Computed values

## C₂In₂TiV₃ in #156, neutral vacant vanadium site (site 1 of 3), simulation box of 32 atoms
SCAN results
N(E) within ~0.4 eV of EF: 0.572 states/eV per atom